First-principles data

hydrogenated amorphous SiCN with 39 atomic percent hydrogen (simulated as Si36N22C28H54), reaction Si-CH3 + NH3 → Si-NH2 + CH4 of one molecule with one Si-CH3 bond, single typical site: bond length 1.87 Å, Si under attack with 2 N and 2 C neighbors, departing C with 3 H and 1 Si neighbors and angles to the bond of 110°, 111° and 113° | PBE0-D3(BJ) on r²SCAN+rVV10 geometries (remark: not checked against measurements; the glass is a bond-switching model) | pre-reactive complex energy relative to the separated reactants (free molecule and empty glass) 0.25 eV
porous OSG (SiCOH) network of composition Si27C18O45H54 with three Si atoms for every two methyl groups, reaction Si-CH3 + H2 → Si-H + CH4 of one molecule with one Si-CH3 bond, single typical site: bond length 1.84 Å, Si under attack with 3 O and 1 C neighbors, departing C with 3 H and 1 Si neighbors and angles to the bond of 111°, 111° and 112° | PBE0-D3(BJ) on r²SCAN+rVV10 geometries (remark: not checked against measurements; the glass is a bond-switching model) | pre-reactive complex energy relative to the separated reactants (free molecule and empty glass) -0.06 eV